Simulation summary

amorphous InGaZnO4 (cooled at 270 K/ps), O atom (neighbours Zn at 1.91 Å (which has 4 O), Zn at 1.92 Å (5 O), In at 2.03 Å (5 O)), defect-free, quenched sample 3 by LAK ΔSCF on r2SCAN geometries (remark: not checked against measurements; a learned potential made the glass) => core-level O 1s binding-energy shift (relative to its element's mean in the defect-free film) -0.82 eV